| crystal | space group | case | method | result |
|---|---|---|---|---|
| ordered Cs₂CdGe₀.₅Si₀.₅Te₄ | P-42m, #111 | (211) face | r²SCAN+rVV10 | γ_surf 0.32 J m-2 |
| Ti₂Ta₂WN₆ | C2/m, #12 | - | DFT (PBEsol) | calculated density 10.64 g cm⁻³; E_hull (compound itself excluded from the hull) 36 meV atom⁻¹; DOS at EF 0.15 per eV per atom |
| LiMgAlF6 | P42nm | temperature: 300 | DFT (r2SCAN) | phonon thermal conductivity κph in the direction where it is highest, from the Boltzmann equation with r2SCAN at 300 K 7.26 W/(m·K); isotopically pure average lattice thermal conductivity at 300 K (r2SCAN, BTE) 7.14 W/(m·K); four-phonon contribution to the total scattering rate of heat-carrying phonons at 300 K (BTE, r2SCAN) 8.0 %; phonon mean-free-path at a normalised accumulated thermal conductivity of 0.5 at 300 K (Peierls–Boltzmann equation, r²SCAN) 20.2 nm; phononic thermal conductivity κph parallel to the crystallographic a axis at 300 K from the BTE at the r2SCAN level 7.26 W/(m·K); lattice thermal conductivity along the b axis at 300 K (BTE, r2SCAN) 7.26 W/(m·K) |
| Hf₆CN₅ | C2/m, #12 | - | r²SCAN with the coupling to phonons | linear specific heat coefficient at the r2SCAN level 11.34 mJ/(mol K²) |
| LiScMo₃O₈ | P6₃mc, #186 | - | r²SCAN+U | average volume per atom 11.1 Å³ per atom |
| Sr₃(BO₃)P | P6₃/mmc, #194 | - | hybrid DFT (HSE06) | calculated band gap Eg 2.91 eV |
| FeSnSb | P4/mbm, #127 | - | DFT (r2SCAN) | calculated density 8.14 g cm⁻³; E_hull (compound itself excluded from the hull) 190 meV atom⁻¹; atomization energy per atom 3.31 eV/atom; DOS at EF 0.49 per eV per atom |
| CdZnInOF₅ | Pca2₁, #29 | - | r²SCAN+rVV10 | calculated band gap Eg 1.79 eV |
| Y₄NiRh₂Pd | R-3m, #166 | (11-23) face, no spin | DFT (PBEsol) | work function 3.23 eV |
| Ti4Be5Si3 | P2 | - | DFT (r2SCAN) | E_form -0.51 eV/atom |
| ordered Cs₀.₅Li₀.₅BeI₂Cl | P1, #1 | - | r²SCAN+rVV10 | net magnetization 0.00 Bohr magnetons per atom |
| LaFeC2 | Amm2 | (102) surface | DFT (r2SCAN) | γ_surf 1.38 J m-2 |